Computed values

the gas-phase dissociative electron attachment e⁻ + P(NMe2)2 → P(NMe2) + NMe2⁻ by PBE0-D3(BJ)//ωB97X-D3(BJ) (remark: not checked against measurements) -> E$_{th}$ (thermochemical, 0 K) 2.34 eV